First-principles data

Crystal & Symmetry & System & Method & Remark & Result \\
\hline
InGa$_{2}$P$_{2}$As & Imm2 & +1.2% strain applied along the [100] axis & MACE-MPA-0 (machine-learned potential) & - & energy relative to the unstrained structure 0.954 meV per atom; uniaxial normal stress (compression negative) 1.070 GPa \\
TiNbGe$_{2}$Si$_{2}$ & F222 & -2% strain applied along the [010] axis & PET-MAD-S 1.6 (machine-learned potential) & - & energy relative to the unstrained structure 4.354 meV per atom; uniaxial normal stress (compression negative) -4.772 GPa \\
Ba2ZrTiO6 & P4/mmm & +2.4% shear strain between [100] and [001] & PBEsol & - & energy relative to the unstrained structure 2.483 meV per atom; stress in shear 2.425 GPa \\
HfPtS$_{4}$ & P2/m & -1.6% strain applied along the [001] axis & MACE-MPA-0+D3(BJ) (machine-learned potential) & - & energy relative to the unstrained structure 1.375 meV per atom; uniaxial normal stress (compression negative) -1.408 GPa \\
ZnSnO$_{3}$ & C2/m & +1.5% strain applied along the [001] axis & LDA & - & energy relative to the unstrained structure 0.773 meV per atom; uniaxial normal stress (compression negative) 1.646 GPa \\
MoSe$_{2}$ & - & nanosheet, -1.2% in-plane uniaxial strain perpendicular to the shortest lattice vector & LDA & - & energy relative to the unstrained structure 1.645 meV per atom; uniaxial stress as force per unit width (positive for tension) -1.448 N/m \\
Ni$_{2}$GeSi & Pmc2$_{1}$ & +1% biaxial strain parallel to (010) & MACE-MPA-0 (machine-learned potential) & - & energy relative to the unstrained structure 1.675 meV per atom; mean in-plane normal stress in the tension-positive convention 2.057 GPa \\
GeC & - & nanosheet, uniaxial ε = -0.8% along the shortest lattice translation & revPBE+D3(BJ) & - & energy relative to the unstrained structure 1.318 meV per atom; uniaxial stress as force per unit width (positive for tension) -1.130 N/m \\
orthorhombic MgSiN$_{2}$ & Pna2$_{1}$ & -0.5% biaxial strain parallel to (010) & PET-OMAD-S (machine-learned potential) & - & energy relative to the unstrained structure 0.436 meV per atom; mean in-plane normal stress in the tension-positive convention -1.299 GPa \\
RuO$_{4}$ & C2/c & +1.5% biaxial strain parallel to (100) & r²SCAN+D3(BJ) & - & energy relative to the unstrained structure 0.155 meV per atom; mean in-plane normal stress in the tension-positive convention 0.423 GPa \\
InGaSe$_{2}$ & R3m & -1.6% biaxial strain parallel to (0001) & PBEsol+D3(BJ) & - & energy relative to the unstrained structure 4.448 meV per atom; mean in-plane normal stress in the tension-positive convention -1.712 GPa \\
Rb & Im-3m & +2% uniaxial strain along [001] & PET-OMAD-S (machine-learned potential) & - & energy relative to the unstrained structure 0.430 meV per atom; uniaxial normal stress (compression negative) 0.158 GPa \\
B1 CeSb & - & +1% biaxial strain parallel to (001) & SevenNet-0 (machine-learned potential) & - & energy relative to the unstrained structure 2.851 meV per atom; mean in-plane normal stress in the tension-positive convention 1.369 GPa \\
Sc$_{3}$P$_{2}$ & P4/m & -1% biaxial strain parallel to (001) & SevenNet-l3i5 (machine-learned potential) & - & energy relative to the unstrained structure 2.029 meV per atom; mean in-plane normal stress in the tension-positive convention -1.726 GPa \\
TaMoCo$_{4}$Ni$_{2}$ & Amm2 & +0.8% biaxial strain parallel to (010) & PET-OMat-S (machine-learned potential) & - & energy relative to the unstrained structure 1.968 meV per atom; mean in-plane normal stress in the tension-positive convention 3.296 GPa \\
NiPt & P3m1 & -0.8% biaxial strain in the (11-20) plane & MEAM (force field) & - & energy relative to the unstrained structure 1.749 meV per atom; mean in-plane normal stress in the tension-positive convention -2.645 GPa \\
B2 WMo & - & -1.5% strain applied along the [111] axis & PET-OMAD-S (machine-learned potential) & - & energy relative to the unstrained structure 3.025 meV per atom; uniaxial normal stress (compression negative) -4.316 GPa \\
WFeCo2P2 & Pmc21 & -4.5% biaxial strain in the (001) plane, other dimensions held & PBE & doubtful & energy relative to the unstrained structure 93.88 meV per atom \\
Co6TiMgC2 & P4/mmm & [100] axis strained by +2%, remaining dimensions unchanged & MACE-MPA-0 (machine-learned potential) & - & energy relative to the unstrained structure 4.490 meV per atom; uniaxial normal stress (compression negative) 6.630 GPa \\
InGaSTe & Pmn2$_{1}$ & -3% strain applied along the [100] axis & PET-OMAD-S (machine-learned potential) & - & energy relative to the unstrained structure 3.728 meV per atom; uniaxial normal stress (compression negative) -1.637 GPa \\
Ga2PAs & Pmn21 & -1% biaxial strain in the (001) plane & GFN1-xTB (tight binding) & - & energy relative to the unstrained structure 1.447 meV per atom; mean in-plane normal stress in the tension-positive convention -1.004 GPa \\
Sb2Te3 & R-3m & -1.5% biaxial strain in the (0001) plane & MACE-MPA-0+D3(BJ) (machine-learned potential) & - & energy relative to the unstrained structure 2.235 meV per atom; mean in-plane normal stress in the tension-positive convention -0.773 GPa \\
TaNbAl$_{10}$ & P312 & +2.25% biaxial strain parallel to (0001) & PBE & - & energy relative to the unstrained structure 7.033 meV per atom; mean in-plane normal stress in the tension-positive convention 3.202 GPa \\
half-Heusler ZrCoBi & - & +4.5% biaxial (110) strain at constant perpendicular cell length & CHGNet 0.3.0 (machine-learned potential) & - & energy relative to the unstrained structure 58.20 meV per atom; mean in-plane normal stress in the tension-positive convention 8.535 GPa \\
Ga$_{2}$AlPAs$_{2}$ & I-4m2 & +1% biaxial strain parallel to (001) & r²SCAN & - & energy relative to the unstrained structure 1.720 meV per atom; mean in-plane normal stress in the tension-positive convention 1.263 GPa \\
CSi3 & P3m1 & +1% uniaxial strain along [0001], other dimensions held & Tersoff (force field) & - & energy relative to the unstrained structure 1.399 meV per atom; uniaxial normal stress (compression negative) 3.074 GPa \\
GeSi$_{3}$ & Pmn2$_{1}$ & +1.5% biaxial strain parallel to (001) & GFN1-xTB (tight binding) & - & energy relative to the unstrained structure 3.844 meV per atom; mean in-plane normal stress in the tension-positive convention 1.780 GPa \\
NaSbO$_{2}$ & P4mm & -2% biaxial strain parallel to (110) & PBEsol & - & energy relative to the unstrained structure 5.425 meV per atom \\
Zn$_{2}$PBr & R3m & +2% biaxial (0001) strain at constant perpendicular cell length & PBE+D3(BJ) & - & energy relative to the unstrained structure 7.427 meV per atom; mean in-plane normal stress in the tension-positive convention 2.576 GPa \\
Fe$_{2}$Co$_{3}$Ni$_{3}$ & P4mm & +4.5% biaxial (110) strain at constant perpendicular cell length & MACE-MPA-0 (machine-learned potential) & - & energy relative to the unstrained structure 53.66 meV per atom; mean in-plane normal stress in the tension-positive convention 15.44 GPa \\
AuSn$_{8}$Sb & C222 & +1.5% biaxial strain parallel to (001) & PET-OMAD-S (machine-learned potential) & - & energy relative to the unstrained structure 2.004 meV per atom; mean in-plane normal stress in the tension-positive convention 0.761 GPa \\
ZrTiN$_{2}$I$_{2}$ & Pmm2 & -2.4% strain along [100], no Poisson relaxation & PBE+D3(BJ) & - & energy relative to the unstrained structure 7.090 meV per atom; uniaxial normal stress (compression negative) -4.087 GPa \\